According to r2SCAN meta-GGA, a (100) slab of YAsP₄ [#11] has a surface energy per unit area of 0.72 J/m2. According to AMSET without the carriers' screening of phonons (r2SCAN's bands fitted to HSE06's, with spin-orbit coupling), Li₂ZnGeTe₄ [#82] has a μ_p at 600 K from AMSET of 29 cm²/(V s), an AMSET-calculated p-type power factor maximized over carrier concentration at 600 K of 12.6 μW/(cm K²), a S (AMSET, p = 10¹⁹ cm⁻³, T = 600 K) of 353 μV/K, a p-type zT_max at 600 K for an assumed κ_lat of 0.46, an AMSET hole mobility along the second-best axis at 600 K of 27 cm²/(V s) and an inverse hole lifetime due to polar phonons in the impurity-free crystal at 600 K of 97.5 per ps. At the HSE06 hybrid DFT level, HgZn₃Se₄ [#31] shows a computed E_gap of 1.60 eV. According to r2SCAN+U, Ti₂VO₄ [#12] has a shear modulus G of 89 GPa and a Young's modulus E of 223 GPa.